Simulation summary

When MgZn$_{2}$O$_{3}$ (No. 71) is calculated with r²SCAN, the magnetization M is 0.00 μB/atom.
When Li3ScTiV3Co5Ge5 (Imm2) is calculated with r2SCAN+rVV10, the magnetization M is 0.00 μB/atom.
We ran GGA-PBEsol on Sc$_{2}$Pt$_{6}$B (No. 225) and found that its magnetization M is 0.00 μB/atom.
We ran GGA-PBEsol on Ta$_{3}$Se$_{2}$ (No. 139) and found that its magnetization M is 0.00 μB/atom.